Simulation summary

crystal & case & theory & remark & E_seg (vs. film center, < 0 favorable) [eV per Zn] \\
\hline
a free-standing (100) film of 6 cation layers cut from polar orthorhombic (Pca21) Hf0.5Zr0.5O2 & polar axis c, Hf and Zr in alternate planes, 1×2 cell, bare, doped with 1 Zn for Hf and 1 O vacancy per 51 Å² cell, dopants in the second cation layer at the face with the lower vacuum level before doping & r²SCAN on r²SCAN+rVV10 geometries & the same calculation in r2SCAN+rVV10 missed its lab check; the doped film is only metastable with the dopants in the middle; includes a rearrangement of a face with the dopants in the middle & -0.472 \\